Simulation summary

CuSnAsSb [R3m] was studied in PBEsol, where its ΔE$_{f}$ equals 0.13 eV per atom.

Within N12, RbCdIrH$_{6}$ [F$\bar{4}$3m] is found to have a ΔE$_{f}$ of 0.06 eV per atom.

Fr2BaCl4 [I4/mmm] was studied in PBEsol, where its ΔE$_{f}$ equals -2.18 eV per atom.

Within r2SCAN, CaPd$_{5}$Si [P4/mmm] is found to have a ΔE$_{f}$ of -0.64 eV per atom.

Cs$_{2}$MgTiTe$_{4}$ [I$\bar{4}$2m] was studied in HSE06 (remark: doubtful: it includes the strain energy of another functional's geometry), where its ΔE$_{f}$ equals -1.03 eV per atom.

Within HSE06, WHfSi$_{2}$ [P2$_{1}$/m] is found to have a ΔE$_{f}$ of -0.40 eV per atom.

Within HSE06, HfAsBi [P4/nmm] is found to have a ΔE$_{f}$ of -0.30 eV per atom.

MgSc$_{2}$SiN$_{4}$ [I$\bar{4}$2m] was studied in RPA@r2SCAN, where its ΔE$_{f}$ equals -1.40 eV per atom.

Within optPBE-vdW, Sr$_{2}$Fe$_{2}$MnCoSi$_{4}$ [C222] (remark: doubtful: it includes the strain energy of another functional's geometry) is found to have a ΔE$_{f}$ of -0.37 eV per atom.

Ti2NbSn [P4/mmm] was studied in SOGGA11, where its ΔE$_{f}$ equals -0.34 eV per atom.

Within PBEsol, Ca3MnC4 [C2/m] is found to have a ΔE$_{f}$ of 0.03 eV per atom.

Within MS1, Zr$_{2}$TiAg [P4/mmm] is found to have a ΔE$_{f}$ of -0.11 eV per atom.

W$_{3}$Ge$_{4}$ [I4/mmm] was studied in PBEsol, where its ΔE$_{f}$ equals -0.02 eV per atom.

KLaTi$_{2}$O$_{6}$ [P4/mmm] was studied in SCAN (remark: doubtful: it includes the strain energy of another functional's geometry), where its ΔE$_{f}$ equals -3.43 eV per atom.

Within HSE06, ZnCd4SSeTe3 [Cm] is found to have a ΔE$_{f}$ of -0.65 eV per atom.

ZnCdHg$_{2}$SeTe$_{3}$ [Pmm2] was studied in rev-vdW-DF2, where its ΔE$_{f}$ equals -0.25 eV per atom.

Within PET-OMat-S (machine-learned potential), Hf$_{4}$AuC$_{2}$As [P$\bar{6}$m2] is found to have a ΔE$_{f}$ of -0.88 eV per atom.

Within BLYP+D3, Mg$_{2}$CdZnS$_{4}$ [Cm] is found to have a ΔE$_{f}$ of -1.35 eV per atom.

BaLaIn2 [P4/mmm] was studied in r2SCAN, where its ΔE$_{f}$ equals -0.59 eV per atom.

KH$_{4}$WNS$_{4}$ [I$\bar{4}$] was studied in LDA, where its ΔE$_{f}$ equals -0.69 eV per atom.

In$_{3}$GaPAs$_{3}$ [R3m] was studied in r2SCAN, where its ΔE$_{f}$ equals -0.37 eV per atom.

Within PBEsol, Ti$_{2}$PdZn [I4/mmm] is found to have a ΔE$_{f}$ of -0.37 eV per atom.

Within LDA, BiRhCl$_{6}$ [C2] (remark: doubtful: it includes the strain energy of another functional's geometry) is found to have a ΔE$_{f}$ of -0.98 eV per atom.

Within r2SCAN+D4, Fr2Na2TeSe [Imma] (remark: doubtful: it includes the strain energy of another functional's geometry) is found to have a ΔE$_{f}$ of -1.23 eV per atom.